First-principles data

unsupported (100) thin film of β-phase (C2/m) Ga<sub>2</sub>O<sub>3</sub> with a thickness of 6 cation layers, indexed on a 12.2 × 3.0 × 5.8 Å cell, 2×1 cell, with 1 H2O taken up on each face per 35 Å² cell by r2SCAN on r2SCAN+rVV10 geometries (remark: not checked against measurements) -> energy relative to the bulk β (C2/m) phase and free H2O at 0 K 68.7 meV per cation